DFT results

| Crystal | Space group | Case | Functional | Remark | Result |
|---|---|---|---|---|---|
| InAl5As5Sb | Pm | Si substituting for As (site 2 of 5), 1 in 20 | mBEEF | - | calculated maximum bandgap in the neighbourhood of the Fermi energy 1.106 eV; calculated HOMO-LUMO gap 0.000 eV |
| Bi3Te2S | P-3m1 | Ni substituting for Bi (next to 3 S), 1 in 18 | HSE | doubtful: the moment doesn't fit the electron count, so bands are partly filled on this k-mesh | calculated maximum bandgap in the neighbourhood of the Fermi energy 0.279 eV; calculated HOMO-LUMO gap 0.000 eV; net μ_spin per cell 1.5 Bohr magnetons; largest on-site spin moment 1.567 Bohr magnetons |
| trigonal ordered Si0.5Sn0.5 | P3m1 | Pb(Sn) defect (site 1 of 4), 1/16 substitution | DD-r2SCANH | - | calculated maximum bandgap in the neighbourhood of the Fermi energy 0.607 eV; calculated HOMO-LUMO gap 0.607 eV |
| CuC2N3 | Cmcm | Pd substituting for Cu, 1 in 6 | HSE06+D3(BJ) | doubtful | calculated maximum bandgap in the neighbourhood of the Fermi energy 1.900 eV; net μ_spin per cell 1 Bohr magnetons; largest on-site spin moment 0.779 Bohr magnetons |